First-principles data

formula  space group  case  functional  remark  ¹²¹Sb isotropic hyperfine parameter a [MHz]  ¹²¹Sb dipolar hyperfine coupling T (A∥ = a_iso + 2T) [MHz]
diamond cubic Si  Fd-3m  Au on Si's site next to Sb on Si's site, charge -1, spin 1/2, about Cs symmetry, nucleus: Sb with 3 Si at 2.53 Å and 1 Au at 2.64 Å, part of the defect, 2.64 Å from the atom with the most spin  PBEsol on HSE06 geometries  the isotropic part lacks core polarization; in a test radical the isotropic part was over 25% off the all-electron value  -61.3  -1.83